- In8S2Se3Te3 (Pm): r2SCAN+D3(BJ) (remark: doubtful: it includes the strain energy of another functional's geometry) energy of formation -0.6 eV per atom
- Ge3Sc2Se3Te3 (C2/m): PBE energy of formation -0.6 eV per atom
- As2HfP2Zr (Pm): PET-MAD-S 1.6 (machine-learned potential) energy of formation -1.0 eV per atom
- Nb2O5 (Pmmn): PBEsol energy of formation -2.7 eV per atom [lab value: Nb2O5 (phase not stated): formation enthalpy -2.821 eV/atom (298 K)]
- TiSn3Se8 (P-3m1): MACE-MPA-0+D3(BJ) (machine-learned potential) energy of formation -0.6 eV per atom
- GeSc2SeTe3 (Imm2): PET-OMAD-S (machine-learned potential) energy of formation -0.9 eV per atom
- As2In3Sb (Cm): r2SCAN+D4 (remark: doubtful: it includes the strain energy of another functional's geometry) energy of formation -0.3 eV per atom
- AlGa5P6 (Cm): PBE+D3 energy of formation -0.5 eV per atom
- AlBNP (Pmm2): rev-vdW-DF2 energy of formation 0.1 eV per atom
- MgN2Sn (R3m): PBE+D3(BJ) energy of formation -0.4 eV per atom
- fluorite O2Zr: SevenNet-0+D3(BJ) (machine-learned potential) energy of formation -3.4 eV per atom [lab value: O2Zr (phase not stated): formation enthalpy -1086 kJ/mol, or -3.751 eV/atom (298 K)]
- B5N8Sc3 (P3m1): PET-OMat-S (machine-learned potential) (remark: doubtful: it includes the strain energy of another functional's geometry) energy of formation -0.5 eV per atom
- PbCP2H5I3 (Amm2): PBE+D3(BJ) (remark: doubtful: it includes the strain energy of another functional's geometry) energy of formation -0.1 eV per atom
- Cd5PbTe6 (C2/m): PBE energy of formation -0.3 eV per atom
- Ga2H2Pb (P-3m1): PBE energy of formation 0.2 eV per atom
- ordered GaAs0.6Sb0.4 (R3m): MACE-MPA-0+D3(BJ) (machine-learned potential) energy of formation -0.2 eV per atom